First-principles data

- amorphous InGaZnO4 (a-InGaZnO4), O atom (bonded to 2 In and 2 Zn; 2.90 Å from the defect) at an O vacancy holding one H (charge +1; as H on metal; the missing O was bonded to 2 In, 1 Ga and 1 Zn; nearest metals Ga at 2.0 Å, In at 2.3 Å, Zn at 2.3 Å, In at 2.4 Å and Zn at 3.3 Å): r2SCAN (remark: such values missed their lab check; a learned potential made the glass) quadrupole coupling C_Q of ¹⁷O 2.35 MHz, field-gradient asymmetry η 0.88
- amorphous In-Ga-Zn oxide (In:Ga:Zn = 5:1:6), O atom (bonded to 2 In and 1 Zn; 2.89 Å from the defect) at interstitial H (charge +1; as a hydroxyl; nearest metals Zn at 2.6 Å, In at 2.7 Å, In at 2.7 Å, In at 2.9 Å and Zn at 2.9 Å): LAK on r²SCAN geometries (remark: such values missed their lab check; a learned potential made the glass) quadrupole coupling C_Q of ¹⁷O 4.42 MHz
- amorphous In-Ga-Zn oxide (In:Ga:Zn = 4:1:1), O atom (bonded to 4 In; 2.44 Å from the defect) at an O vacancy holding two H (charge 0; as two H on metals; the missing O was bonded to 3 In and 1 Ga; nearest metals In at 2.2 Å, In at 2.2 Å, In at 2.2 Å, Ga at 2.3 Å and In at 3.1 Å): r2SCAN (remark: such values missed their lab check; a learned potential made the glass) quadrupole coupling C_Q of ¹⁷O 2.20 MHz, field-gradient asymmetry η 0.64
- amorphous In-Ga oxide (In:Ga = 1:1), O atom (bonded to 1 In and 2 Ga; 3.63 Å from the defect) at interstitial H (charge -1; as a hydroxyl; nearest metals In at 2.7 Å, In at 2.7 Å, Ga at 2.9 Å, In at 3.0 Å and In at 3.0 Å): LAK on r²SCAN geometries (remark: such values missed their lab check; a learned potential made the glass; metals trap two of the electrons, and in HSE06 such forms are almost never as stable as charge +1) quadrupole coupling C_Q of ¹⁷O 5.60 MHz
- amorphous In-Ga-Zn oxide (In:Ga:Zn = 1:3:6), O atom (bonded to 1 Ga and 3 Zn; 2.65 Å from the defect) at interstitial H (charge -1; as H on metal; nearest metals Zn at 1.7 Å, Zn at 1.7 Å, Ga at 2.6 Å, Zn at 2.7 Å and Ga at 3.0 Å): HSE06 on r²SCAN geometries (remark: such values missed their lab check; a learned potential made the glass; usually not the lowest form at this charge) quadrupole coupling C_Q of ¹⁷O -3.40 MHz
- amorphous oxide with a metal composition of In:Ga:Zn = 1:1:2, O atom (bonded to 1 In and 3 Zn at 1.90 to 2.22 Å), defect-free, melt-quenched sample 4: r2SCAN (remark: such values missed their lab check; a learned potential made the glass) quadrupole coupling C_Q of ¹⁷O 4.36 MHz, field-gradient asymmetry η 0.46
- amorphous oxide with a metal composition of In:Ga:Zn = 3:1:2, O atom (bonded to 1 Ga and 3 Zn; 3.35 Å from the defect) at an O vacancy holding two H (charge 0; as two H on metals; the missing O was bonded to 2 In and 1 Ga; nearest metals Ga at 1.8 Å, In at 2.1 Å, In at 2.4 Å, Ga at 3.4 Å and Zn at 3.5 Å): r2SCAN (remark: such values missed their lab check; a learned potential made the glass) quadrupole coupling C_Q of ¹⁷O 0.67 MHz, field-gradient asymmetry η 0.72
- amorphous oxide with a metal composition of In:Ga:Zn = 1:3:2, O atom (bonded to 2 Ga and 1 Zn at 1.79 to 2.24 Å), defect-free, melt-quenched sample 3: LAK on r²SCAN geometries (remark: such values missed their lab check; a learned potential made the glass; the sign means little, as η is near 1) quadrupole coupling C_Q of ¹⁷O -5.19 MHz
- amorphous Ga2O3 (a-Ga2O3), O atom (bonded to 4 Ga; 2.91 Å from the defect) at interstitial H (charge +1; as a hydroxyl; nearest metals Ga at 2.3 Å, Ga at 2.6 Å, Ga at 2.7 Å, Ga at 2.8 Å and Ga at 2.9 Å): r2SCAN (remark: such values missed their lab check; a learned potential made the glass; includes a lasting rearrangement of the glass) quadrupole coupling C_Q of ¹⁷O 1.99 MHz, field-gradient asymmetry η 0.78
- amorphous In-Ga-Zn oxide (In:Ga:Zn = 2:1:2), O atom (bonded to 1 In and 2 Ga; 3.26 Å from the defect) at an O vacancy holding two H (charge +2; as one H on metal and a hydroxyl; the missing O was bonded to 2 In, 1 Ga and 1 Zn; nearest metals Zn at 1.9 Å, In at 2.2 Å, Ga at 2.4 Å, In at 2.6 Å and Zn at 3.2 Å): LAK on r²SCAN geometries (remark: such values missed their lab check; a learned potential made the glass) quadrupole coupling C_Q of ¹⁷O -2.74 MHz
- a-In-Zn-O (cation ratio In:Zn = 1:2), O atom (bonded to 4 Zn; to 2 In and 3 Zn without the defect; 3.81 Å from the defect) at an O vacancy (charge +2; the missing O was bonded to 4 In; nearest metals In at 2.1 Å, In at 2.2 Å, In at 2.4 Å, In at 2.8 Å and Zn at 3.0 Å): r2SCAN (remark: such values missed their lab check; a learned potential made the glass; includes a lasting rearrangement of the glass; the sign means little, as η is near 1) quadrupole coupling C_Q of ¹⁷O -2.52 MHz, field-gradient asymmetry η 0.92
- amorphous oxide with a metal composition of In:Ga:Zn = 3:1:1, O atom (bonded to 2 In, 1 Ga and 1 Zn; 2.94 Å from the defect) at an O vacancy holding one H (charge +1; as H on metal; the missing O was bonded to 2 In and 2 Zn; nearest metals Zn at 1.8 Å, In at 2.2 Å, Zn at 2.6 Å, In at 3.1 Å and Ga at 3.1 Å): HSE06 on r²SCAN geometries (remark: such values missed their lab check; a learned potential made the glass) quadrupole coupling C_Q of ¹⁷O 1.93 MHz
- amorphous oxide with a metal composition of In:Ga:Zn = 2:1:1, O atom (bonded to 1 In, 1 Ga and 1 Zn; 2.97 Å from the defect) at an O vacancy holding one H (charge -1; as H on metal; the missing O was bonded to 1 In and 2 Ga; nearest metals Ga at 1.8 Å, In at 2.1 Å, Ga at 2.7 Å, In at 3.2 Å and Zn at 3.3 Å): r2SCAN (remark: such values missed their lab check; a learned potential made the glass; it may ionize in a larger cell; metals trap two of the electrons, and in HSE06 such forms are almost never as stable as charge +1; includes a lasting rearrangement of the glass) quadrupole coupling C_Q of ¹⁷O 5.26 MHz, field-gradient asymmetry η 0.74
- amorphous In2O3 (a-In2O3), O atom (bonded to 4 In at 2.13 to 2.34 Å), defect-free, melt-quenched sample 1: r²SCAN with semicore states (remark: such values missed their lab check; a learned potential made the glass) quadrupole coupling C_Q of ¹⁷O -2.07 MHz
- a-Ga-Zn-O (cation ratio Ga:Zn = 2:1), O atom (bonded to 2 Ga and 1 Zn at 1.81 to 1.96 Å), defect-free, melt-quenched sample 1: r²SCAN with semicore states (remark: such values missed their lab check; a learned potential made the glass) quadrupole coupling C_Q of ¹⁷O 5.21 MHz
- amorphous In-Ga-Zn oxide (In:Ga:Zn = 2:2:1), O atom (bonded to 1 In, 1 Ga and 1 Zn; 3.95 Å from the defect) at interstitial H (charge -1; as H on metal; nearest metals Ga at 1.8 Å, In at 1.9 Å, Ga at 2.8 Å, In at 3.1 Å and In at 3.3 Å): r2SCAN (remark: such values missed their lab check; a learned potential made the glass; usually not the lowest form at this charge) quadrupole coupling C_Q of ¹⁷O 4.22 MHz, field-gradient asymmetry η 0.62
- a-In-Zn-O (cation ratio In:Zn = 1:5), O atom (bonded to 1 In and 3 Zn at 1.95 to 2.19 Å), defect-free, melt-quenched sample 2: r2SCAN (remark: such values missed their lab check; a learned potential made the glass) quadrupole coupling C_Q of ¹⁷O -2.50 MHz, field-gradient asymmetry η 0.86
- amorphous oxide with a metal composition of In:Ga:Zn = 2:1:3, O atom (bonded to 3 In and 1 Zn; 2.76 Å from the defect) at an O vacancy (charge 0; the missing O was bonded to 2 In and 1 Zn; nearest metals Zn at 1.7 Å, In at 1.9 Å, In at 2.1 Å, In at 3.3 Å and Zn at 3.5 Å): HSE06 on r²SCAN geometries (remark: such values missed their lab check; a learned potential made the glass; it may ionize in a larger cell) quadrupole coupling C_Q of ¹⁷O 2.33 MHz
- amorphous In-Zn oxide (In:Zn = 2:1), O atom (neighbours In at 2.13 Å (which has 6 O), In at 2.18 Å (3 O), In at 2.22 Å (5 O), In at 2.32 Å (5 O); 2.04 Å from the defect) at an O vacancy holding one H (charge -1; as H on metal; the missing O was bonded to 3 In and 1 Zn; nearest metals In at 1.8 Å, In at 2.0 Å, Zn at 2.1 Å, In at 3.2 Å and In at 3.4 Å): HSE06 on r²SCAN geometries (remark: such values missed their lab check; a learned potential made the glass; it may ionize in a larger cell; metals trap two of the electrons, and in HSE06 such forms are almost never as stable as charge +1; includes a lasting rearrangement of the glass) quadrupole coupling C_Q of ¹⁷O -3.15 MHz, field-gradient asymmetry η 0.32
- amorphous In-Ga-Zn oxide (In:Ga:Zn = 4:2:3), O atom (bonded to 2 Ga and 1 Zn; 3.22 Å from the defect) at interstitial H (charge -1; as a hydroxyl; nearest metals Zn at 2.5 Å, Zn at 2.5 Å, In at 2.6 Å, In at 2.9 Å and In at 3.0 Å): LAK on r²SCAN geometries (remark: such values missed their lab check; a learned potential made the glass; it may ionize in a larger cell; metals trap two of the electrons, and in HSE06 such forms are almost never as stable as charge +1) quadrupole coupling C_Q of ¹⁷O 5.42 MHz
- a-Ga-Zn-O (cation ratio Ga:Zn = 1:5), O atom (bonded to 1 Ga and 2 Zn at 1.81 to 1.96 Å), defect-free, melt-quenched sample 1: LAK on r²SCAN geometries (remark: such values missed their lab check; a learned potential made the glass; the sign means little, as η is near 1) quadrupole coupling C_Q of ¹⁷O -4.29 MHz
- amorphous In-Ga oxide (In:Ga = 2:1), O atom (bonded to 2 In and 1 Ga at 1.83 to 2.11 Å), defect-free, quenched sample 1: r²SCAN with semicore states (remark: such values missed their lab check; a learned potential made the glass) quadrupole coupling C_Q of ¹⁷O 5.38 MHz
- a-In-Zn-O (cation ratio In:Zn = 1:3), O atom (bonded to 1 In and 3 Zn; 3.37 Å from the defect) at interstitial H (charge -1; as H on metal; nearest metals Zn at 1.7 Å, Zn at 1.7 Å, Zn at 2.9 Å, In at 2.9 Å and Zn at 3.1 Å): LAK on r²SCAN geometries (remark: such values missed their lab check; a learned potential made the glass; usually not the lowest form at this charge) quadrupole coupling C_Q of ¹⁷O 1.74 MHz